monoclinic CsAsP₂Se₇ [No. 5] by r2SCAN+SOC -> valence spin splitting 61 meV, conduction spin splitting 8 meV, conduction spin splitting coefficient α 0.26 eV Å